Na<sub>3</sub>As(10-10) [P6<sub>3</sub>/mmc] grown on ScAlO<sub>3</sub>(110) [Pnma] was studied in r2SCAN+rVV10, where its work of interfacial separation equals 1.08 J/m2, its shortest interatomic distance across the interface equals 2.20 angstrom and its interface dipole equals -0.512 eV.

TlW/a-ZrO<sub>2</sub> was studied in r²SCAN (remark: a learned potential made the glass; this method failed a lab check: effective work function on HfO₂), where its Φ<sub>m</sub>,eff equals 4.08 eV.

Pb/a-HfSiO<sub>4</sub> was studied in r2SCAN with HSE06 band edges (remark: a learned potential made the glass; doubtful), where its hole injection barrier equals 4.57 eV.

Within r2SCAN+rVV10, CoSi<sub>2</sub>(111) [Fm-3m] grown on Si<sub>3</sub>N<sub>4</sub>(10-10) [P31c] (remark: this method failed a lab check: work of separation) is found to have a work of interfacial separation of 2.25 J/m2.

R3m NiS(10-11) on R-3 ZnPtF6(11-20), fit 2 was studied in r2SCAN+rVV10 with HSE06 band edges (remark: this method failed a lab check: a barrier's change between two metals on one substrate), where its electron injection barrier equals 0.752 eV and its hole injection barrier equals 3.52 eV.

ThN(100) [Fm-3m] grown on CaO(100) [Fm-3m], coincidence cell 2 was studied in r2SCAN+rVV10, where its shortest interatomic distance across the interface equals 2.71 angstrom and its interface dipole equals 1.58 eV.

PbS(111) [Fm-3m] with a HfSi<sub>2</sub>(021) [Cmcm] overlayer, coincidence cell 2 was studied in r2SCAN+rVV10 with HSE06 band edges (remark: this method failed a lab check: a barrier's change between two metals on one substrate), where its hole injection barrier equals 0.00529 eV.

Rb<sub>2</sub>O(110) [Fm-3m] grown on InSb(110) [F-43m] was studied in r2SCAN+rVV10, where its work of interfacial separation equals 0.963 J/m2, its shortest interatomic distance across the interface equals 2.13 angstrom and its interface dipole equals -3.52 eV.

Within r2SCAN+rVV10 with HSE06 band edges, the La<sub>2</sub>SiO<sub>5</sub>(100) [P2<sub>1</sub>/c]/CdSe(11-20) [P6<sub>3</sub>mc] interface is found to have a valence-band offset (La<sub>2</sub>SiO<sub>5</sub> minus CdSe) of -1.79 eV and a conduction-band offset (La<sub>2</sub>SiO<sub>5</sub> minus CdSe) of 2.99 eV.

Within r2SCAN+rVV10, SrO(100) [Fm-3m] grown on Bi<sub>2</sub>SiO<sub>5</sub>(110) [Cmc2<sub>1</sub>] is found to have a work of interfacial separation of 0.914 J/m2, a shortest interatomic distance across the interface of 2.11 angstrom and an interface dipole of -0.508 eV.

Within r2SCAN+rVV10 with HSE06 band edges, P4/mmm K2PdCl4(201) on I-42d CuGaTe2(110) is found to have a valence-band offset (K<sub>2</sub>PdCl<sub>4</sub> minus CuGaTe<sub>2</sub>) of -2.39 eV and a conduction-band offset (K<sub>2</sub>PdCl<sub>4</sub> minus CuGaTe<sub>2</sub>) of -0.543 eV.

Ga<sub>4</sub>GeSb<sub>2</sub>Se [I-42m] was studied in r2SCAN+rVV10 (remark: the crystal is unstable), where its exothermicity of the reaction with Mg(s) equals 1.80 eV per Mg atom.